Computed values

SevenNet-0 (machine-learned potential) gives Co on the Ni site in Au<sub>2</sub>NiFe (P4mm, no. 99) (substituted fraction x = 1/8) a substitution energy of 0.35 eV.
MACE-MPA-0 (machine-learned potential) predicts that Co on the Fe site in FeZr<sub>3</sub> (P4/mmm, no. 123) (substituted fraction x = 1/8) has a substitution energy of -0.28 eV.